Calculated properties

Ga3Mg (Pm-3m) by G0W0@r²SCAN → lifetime of electrons at 2 eV by G0W0 12.2 fs, inelastic mean free path of electrons at 2 eV by G0W0 18.9 nm, inelastic mean free path of electrons at 5 eV by G0W0 4.0 nm, lifetime of holes at 2 eV by G0W0 10.8 fs, inelastic mean free path of holes at 2 eV by G0W0 14.2 nm
Al2Si (Immm) by G0W0@r²SCAN → lifetime of electrons at 2 eV by G0W0 15.4 fs, inelastic mean free path of electrons at 2 eV by G0W0 25.9 nm, inelastic mean free path of electrons at 5 eV by G0W0 4.2 nm, lifetime of holes at 2 eV by G0W0 12.1 fs, inelastic mean free path of holes at 2 eV by G0W0 17.6 nm